DFT results

La2Rh3PdSb4 (space group P-4m2), 121Sb Mössbauer spectrum by r²SCAN -> ⟨δ⟩ relative to InSb 1.71 mm/s
NbPtNiO6 (space group P4_2nm) by r2SCAN+U -> volume 11.0 Å³/atom
Sc4AsTe2Se (space group P2/m) by r²SCAN -> volume-normalised absorption cross-section of a small spherical particle in water over 400–700 nm 15 μm²/μm³, volume-normalised absorption cross-section of a small spherical particle in water over 700–1350 nm 13 μm²/μm³
LaPd2In2 (space group P21/m) by r²SCAN -> La 5d electron count per atom (filled states) 2.0, occupied La 5d band centre relative to E_F -2.26 eV, La 4f electron count per atom (filled states) 0.2, occupied La 4f band centre relative to E_F -1.86 eV, Pd 4d electron count per atom (filled states) 9.3, occupied Pd 4d band centre relative to E_F -3.17 eV